Calculated properties

| Formula | Symmetry | Case | Functional | Magnetic moment [μ_B/atom] |
|---|---|---|---|---|
| Mg2VI6 | P-31m | sheet, 2 layers | r2SCAN+D3(BJ) | 0.3 |